Computed values

LiAgHg2Br6 in No. 148 was studied in r2SCAN+rVV10, where its nearest neighbours (Hg–Br) equals 2.57 Å, its nearest neighbours (Li–Br) equals 2.70 Å and its nearest neighbours (Ag–Br) equals 2.83 Å.
Au4Zn3 in R-3 was studied in r2SCAN, where its interband ε2 (0.5 eV) equals 111, its interband ε2 (0.75 eV) equals 40, its interband ε2 (1 eV) equals 16, its interband ε2 (1.25 eV) equals 8.8, its interband ε2 (1.5 eV) equals 5.5 and its interband ε2 (2 eV) equals 6.7.
Within r2SCAN+rVV10, orthorhombic BiSbSe3 in No. 62 is found to have a hole mass (along c) of 0.88 m_e, a hole mass (along b) of 1.4 m_e and a hole mass (along a) of 2.8 m_e.
Within r2SCAN, Mg2NbRh2 in No. 65 is found to have an absorption of a small sphere in water (400 to 700 nm) of 15 μm²/μm³ and an absorption of a small sphere in water (700 to 1350 nm) of 3.7 μm²/μm³.